First-principles data

Cu2HgZn (Pmmm, orthorhombic), (110) slab, 6.4 Å slab; GGA-PBE; mean density of states in a window of roughly ±0.2 eV centred on EF 0.268 states/eV per atom
InAlN2 (I-42d), (110) surface, 5.0 Å film; PW91 (remark: doubtful: it includes the strain energy of another functional's geometry); surface energy γ 1.8 J/m^2